r²SCAN+rVV10 run on bare a-InGaZnO4, surface O atom (bonded to 2 Ga, and to Hf of the adsorbate; 0.2 Å below the adsorbate-free surface's top heavy atom) beside intact adsorbed HfCp(NMe2)3, coverage 0.86 per nm² (remark: one small patch, and a learned potential made the glass) finished: minimum O–Ga bond length = 1.83 Å, maximum O–Ga bond length = 2.12 Å, length of the O-Hf bond to the adsorbed species = 2.09 Å